First-principles data

Compound, Case, Method, Bader charge of the reacting Co atom at the transition state [e], Bader charge of the reacting Al atom at the transition state [e], Bader charge of the reacting C atom at the transition state [e]
Co(0001) clean surface, "reaction AlMe2* → AlMe* + Me* (further dissociation; following AlMe3 → AlMe2* + Me*; the grafted Al is bonded to three Co of the surface), surface supercell of 0.84 nm²", r²SCAN+rVV10, -0.15, 2.04, -0.57